BaCaVO(PO4)2 (No. 14); r2SCAN+U; vibrational free energy (50 K): 84 meV/atom; vibrational free energy (100 K): 83 meV/atom; vibrational free energy (200 K): 73 meV/atom; vibrational free energy (298 K): 58 meV/atom; vibrational free energy (600 K): -23 meV/atom; vibrational free energy (1000 K): -183 meV/atom
Eu(SeO3)Cl (Pnma); r²SCAN; vibrational free energy (50 K): 53 meV/atom; vibrational free energy (100 K): 49 meV/atom; vibrational free energy (200 K): 33 meV/atom; vibrational free energy (298 K): 7 meV/atom; vibrational free energy (600 K): -108 meV/atom; vibrational free energy (1000 K): -318 meV/atom